crystal; symmetry; theory; remark; mixing energy relative to ScNbO₄ and ScTaO₄ in the P2/c structure [meV per atom]
monoclinic Sc₂TaNbO₈; P2; PBEsol0; doubtful: it includes the strain energy of another functional's geometry; -0.173